Computed values

Calculations on one impact of a neutral 25 eV He atom on adsorbate-free W(100) (incident along the normal, on a line that passes 1.87 Å from W at the top and 1.94 Å from W at the top, slab at 0 K, at the moment of the greatest force on the projectile) with RPBE on r2SCAN geometries (remark: not checked against measurements; one trajectory, not a mean) yield a relative potential energy (reference: substrate at rest, projectile far from the surface) of 23.73 eV.